When HfCp(NMe2)3 adsorbed on bare θ-TaN(0001), ending in Ta (1.12 intact molecules per nm²) is calculated with r2SCAN+rVV10 (remark: the surface is metastable, as it has a lower form), the closest bonding distance of adsorbate N to surface Ta is 2.29 Å, the closest bonding distance of adsorbate H to surface Ta is 2.22 Å, the largest change in Hf–N bond distance upon adsorption is 0.178 Å, the largest change in Hf–C bond distance upon adsorption is 0.125 Å and the largest change in C–H bond distance upon adsorption is 0.026 Å.